| compound | case | method | remark | ⁷¹Ga quadrupolar coupling constant C_Q [MHz] | asymmetry parameter of the nuclear quadrupole interaction |
|---|---|---|---|---|---|
| amorphous InGaZnO4 of low density (5.24 g/cm³) | Ga atom (with a share of the trapped electrons; neighbours O at 1.86, 1.88 and 1.90 Å; nearest metal In at 2.64 Å; 2.19 Å from the defect) at an O vacancy holding one H (charge -1; as H on metal; the missing O was bonded to 2 Ga and 1 Zn; nearest metals Ga at 2.0 Å, Ga at 2.2 Å, In at 2.6 Å, Zn at 2.6 Å and Ga at 3.3 Å) | LAK on r2SCAN geometries | such values missed their lab check; a learned potential made the glass; it may ionize in a larger cell; metals trap two of the electrons, and in HSE06 such forms are almost never as stable as charge +1 | 22.5 | 0.68 |